DFT results

According to DFT-r2SCAN, a (10-10)-oriented film of Al1 Gd1 Pd1 (thickness ~12 Å, Lu replacing the outermost Gd atoms) has a work function φ of 3.28 eV. At the r²SCAN+SOC level, Mo1 N2 Ta1(11-20) [P-6m2, no. 187] (5.7 Å thin film) shows a work function φ of 3.74 eV.